Calculated properties

1. a free-standing (111) film of 5 cation layers cut from polar orthorhombic (Pca21) ZrO2, polar axis c, with 1 × (O replaced by N on the positive face and O replaced by F on the negative face) per 46 Å² cell: r2SCAN+rVV10 (remark: not checked against measurements) average M–O_4c bond length on the negative polar face 2.19 angstrom, average net Bader charge of O with 4 cation neighbors at the P− surface -1.34 e
2. vacuum-separated Hf0.5Zr0.5O2 (111) slab containing 5 cation planes and constructed from the non-centrosymmetric orthorhombic structure (space group Pca2_1), polarization along c, alternating Hf and Zr planes, 1 F⁻ adsorbed on the positive surface and as many O replaced by F on the negative surface per 45 Å² cell: r2SCAN+rVV10 (remark: not checked against measurements) average M–O_4c bond length on the negative polar face 2.18 angstrom, average net Bader charge of O with 4 cation neighbors at the P− surface -1.33 e